compound	space group	case	method	remark	result	experimental value
Ni2CuAl4	No. 139	-	LDA	-	volume 13.1 Å³ per atom	-
SmSb2O4Br	P4/mmm	-	MACE-MPA-0 (machine-learned potential)	without LO-TO splitting	top optical phonon 522 cm⁻¹	-
RbScS2	No. 164	-	GGA-PBEsol	-	lowest optical phonon at the zone centre (negative if imaginary) 72.89 cm⁻¹; mean lattice thermal conductivity at 300 K 4.483 W/(m K); lattice thermal conductivity across the c axis at 300 K 5.165 W/(m K); lattice thermal conductivity along the c axis at 300 K 3.118 W/(m K); mean lattice thermal conductivity at 300 K with a single isotope of each element 4.508 W/(m K)	-
MgHF	No. 24	-	HSE06+BSE	-	binding energy of the lowest direct exciton 2.389 eV; energy of the lowest bright exciton 3.886 eV; refractive index at 589 nm with excitons 1.488	-
Na2Fe2OTe2	No. 139	-	r²SCAN	-	energy of formation -0.83 eV per atom	-
CaRhMnSi2	No. 119	-	r²SCAN	-	lowest optical phonon at the zone centre (negative if imaginary) 176.3 cm⁻¹	-
hexagonal C40 titanium disilicide	-	-	r²SCAN	without LO-TO splitting	top optical phonon 394 cm⁻¹	-
Ir2PtNi	I-4m2	+1.5% biaxial strain in the (001) plane	PBEsol+DMFT	-	calculated band gap 0.00 eV	-
chalcopyrite cadmium tin arsenide	-	-	LDA	-	energy of formation -0.08 eV per atom	formation enthalpy = -60.7 kJ/mol
Pb2SeTe	Pmm2	-	GGA-PBEsol	-	lowest optical phonon at the zone centre (negative if imaginary) -28.05 cm⁻¹	-
LaY3Rh4	No. 8	-	N12	-	density of states within about 0.4 eV of the Fermi level 0.501 states/eV per atom; energy of mixing from LaRh and YRh in the Cmcm structure 4.365 meV/atom	-
LiHfIrGe	F-43m	-	r²SCAN	-	mean lattice thermal conductivity at 300 K 13.05 W/(m K); mean lattice thermal conductivity at 300 K with a single isotope of each element 13.56 W/(m K)	-